Calculated properties

Crystal & Symmetry & Theory & Net moment [μB/atom] \\
\hline
CeNiSn & P63/mmc & r2SCAN & 0.00 \\
Tl2AuCl4 & P4/mmm & r²SCAN+rVV10 & 0.00 \\
cesium cerium thorium telluride CsCeThTe6 & Amm2, No. 38 & r²SCAN+rVV10 & 0.06 \\
V3AsSe3 & P63/m & r2SCAN & 0.00 \\